Crystal & Case & Method & Remark & sum of the two in-plane components of the infrared intensity per cell [km/mol] \\
\hline
α-cristobalite SiO2(101) with 4.9 single silanols per nm² & band of the Si-O stretch of O bonded to Ga and Si (mixed with the Ga-O stretch of O bonded to Ga and Si; one mode per cell) at the reacting site after the step Ga-O-H* + HfCl4 → Ga-O-HfCl3* + HCl (earlier: GaMe3 binds at O-H and loses Me as CH4, then H2O replaces the grafted group's Me with OH, releasing CH4 (twice)), 1.6 nm² cell & DFT (PBEsol) & not checked against measurements; another conformer than in r2SCAN+rVV10; the product may have lower forms; rough, from few k-points & 120 \\